Q: What does r2SCAN give for nickel aluminate in Fd-3m, #227 (remark: doubtful: the run may have ended in a false, metastable or unconverged electronic or spin state)?
A: The density of states within about 0.4 eV of the Fermi level is 0.430 states/eV per atom and the spin polarisation near the Fermi level is -100 %.

Task: estimate the PBEsol result for a Hg atom occupying a Tl lattice site in TlY3 in R-3m, #166 (+0.75% (111) epitaxial strain, dopant fraction 1/9).
Answer: density of states within about 0.4 eV of the Fermi level 1.234 states/eV per atom